| formula | space group | case | method | result |
|---|---|---|---|---|
| Ti₄CN₃ | P4/mmm | - | DFT (PBEsol) | density of states N(E) averaged over approximately EF ± 0.2 eV 0.399 states/eV per atom |
| TiN | - | under biaxial strain of +1.5% in the (001) plane | r²SCAN+rVV10 | density of states N(E) averaged over approximately EF ± 0.2 eV 0.419 states/eV per atom; mean Fermi speed 7.126 10⁵ m/s; strain energy per atom 8.682 meV atom⁻¹; mean in-plane stress σ∥ (positive = tensile) 9.656 GPa |